Calculated properties

Calculations on an adsorbed iridium cluster of 4 atoms on single-layer MoS2 (lowest form found, unreacted with the surface) with r2SCAN+rVV10 (remark: this method missed its lab check) yield an energy gain per atom on clustering of isolated adatoms (positive if clustering is favorable) of 1.31 eV, a per-atom energy with the bulk metal as zero of 3.07 eV and an average binding energy per atom of the supported cluster, free-atom reference (positive = bound) of 4.50 eV. With transition-state theory on HSE06-D3(BJ)//r2SCAN+rVV10, we obtain for the reaction O-H* + HfCl4 → O-HfCl3* + HCl at a full inhibitor layer of aniline (bound by aniline → C6H6N* + H*; 1.4 per nm²) on dried amorphous SiO2 surface exposing strained Si sites (free OH density 1.4 nm⁻²) (1.45 nm² cell, gas at 10 Pa) (remark: not checked against measurements; one patch of a glass that a learned potential made; the slab has a lower form; with estimated vibrations) an activation energy of the reaction from the adsorbed state, from the local Arrhenius slope at 250 °C of 0.64 eV, a log10 of the first-order rate constant for reaction of the adsorbed species, in s⁻¹, at 250 °C of 6.9, a log10 kr (reverse reaction, kr in s⁻¹) at 250 °C of 8.0, a kB T² d ln k_des/dT for the gaseous product at 250 °C of 0.40 eV, a base-10 logarithm of the product desorption rate constant in s⁻¹ at 250 °C of 11.5 and a log10 of the reaction probability at 250 °C of 0.0. With PBEsol, we obtain for the asymmetric 73° grain boundary (1 0 -1)/(2 -1 -9) in D023 Al3Zr (remark: not checked against measurements) a grain-boundary energy γGB of 1.19 J/m^2. With PBE0-D3(BJ)//ωB97X-D3(BJ), we obtain for the gas-phase ion-pair formation e⁻ + MoCl2(NCMe) → MoCl(NCMe)⁺ + Cl⁻ + e⁻ (NCMe: acetonitrile) (remark: not checked against measurements) a thermodynamic threshold (T = 0 K) of 7.51 eV. With PBEsol ΔSCF on r2SCAN+rVV10 geometries, we obtain for an O atom (bonded to C, and to Hf of the surface; O-C 1.17 Å, O-surface Hf 2.52 Å; one of 2 alike) of intact adsorbed Mo(CO)6 on hydroxylated monoclinic HfO2(-111) surface (2.3 terminal OH/nm², 2.3 bridging OH/nm²) (coverage 0.76 per nm²) (remark: not checked against measurements; a bond of the surface opens) a core-level O 1s binding-energy shift (relative to O bonded to C in gaseous hexacarbonylmolybdenum) of -1.62 eV. Calculations on the first transition state for cleavage of the Si-N bond in the silicon nitride cluster model Si(OH)3-NHSiH3 by aqueous H2F3⁻ (3 further explicit waters, etchant at 1 mol/L, associative path; at this point: Si-F forms) with B3LYP-D4/C-PCM yield a Si–N_LG distance (LG: leaving group) of 1.843 Å, a magnitude of the imaginary wavenumber of 107 cm-1, a length of the partially formed Si-F bond of 2.508 Å and a ∠(incoming group···central atom–leaving group) of 174 degrees. With transition-state theory on r2SCAN+rVV10, we obtain for the reaction SiH3* + H* → SiH2* + H2(g) (elimination from an adsorbed fragment; the group's H leaves with the other site's H) at two bonded surface atoms (Si-SiH3 and Si-H) on Si(110) surface with its remaining dangling bonds terminated by H (1.25 nm² cell) (remark: not checked against measurements) a log10(k/s⁻¹) at 400 °C of -6.7, a log10(k/s⁻¹) at 600 °C of -2.2, a log10(k/s⁻¹) at 800 °C of 0.6 and a log10(k/s⁻¹) at 1000 °C of 2.6. With LAK on r2SCAN geometries, we obtain for an O atom (bonded to 2 In and 1 Ga; 3.33 Å from the defect) at interstitial H (charge -1; as a hydroxyl; nearest metals Ga at 2.4 Å, In at 2.7 Å, In at 2.8 Å, In at 2.8 Å and In at 3.2 Å) in amorphous indium-gallium oxide (2:1 In:Ga) (remark: such values missed their lab check; a learned potential made the glass; it may ionize in a larger cell; metals trap two of the electrons, and in HSE06 such forms are almost never as stable as charge +1) a C_Q (e²qQ/h) of ¹⁷O of 5.24 MHz. With PBE0-D3(BJ)//ωB97X-D3(BJ), we obtain for the gas-phase reaction HfCp2Cl2 + cyclo[NHSiH2NHSiH2] → Hf(NHSiH2NHSiH2(cyclo[CHCHCHCHCH]))CpCl2 (second reactant: a molecular model of a silazane ring of two Si; surface modeled: silicon nitride) (remark: not checked against measurements; the new group bends back onto the metal, which a surface may not allow; a structure keeps a stray imaginary mode) a ΔH_rxn at 298 K of -11.2 kJ/mol. With r²SCAN, we obtain for a single interstitial Ru atom in a-Si2N2O (charge 0, mean over cells) (remark: a learned potential made the glass) a Ru Bader charge, transition-state configuration of migration of 0.07 e, a net spin moment at the transition state of migration of 1.3 μB, a first-neighbor distance of Ru at the saddle point for migration of 2.13 Å and an E_strain(TS) of the amorphous host, migration of 2.13 eV. Calculations on the fragmentation of adsorbed COOH into CO and OH adspecies on Si-terminated t-WSi2(112) with r2SCAN+rVV10//rev-vdW-DF2 (remark: the same calculation in rev-vdW-DF2 missed its lab check) yield an Ea from the adsorbed reactant of 0.92 eV. Calculations on Zn_Sn in free-standing monolayer 1T-SnSe2 with HSE06 (remark: one charge is never the lowest in HSE06 (negative U); a charge is only barely stable; such values missed their lab check) yield a (-/2-) CTL above the VBM of 1.36 eV, a (-/2-) CTL below the CBM of 0.16 eV and a Fermi-level position of the -1/-2 charge-state transition, with the vacuum level as zero of -5.21 eV.